Computed values

crystal; space group; case; method; magnetic moment [μB/atom]; expt.
fcc Co; -; under biaxial strain of -1.2% in the (001) plane; PBEsol; 1.6; unstrained Co (fcc, Fm-3m): saturation moment per atom = 1.7 μB (bulk phase value)
EuPdPtAs2; P4/nmm; -; PBE; 1.4; -
ScCuMn3O8; P63mc; -; r2SCAN; 0.7; -
ReMoSSe3; P3m1; -; PBEsol; 0.0; -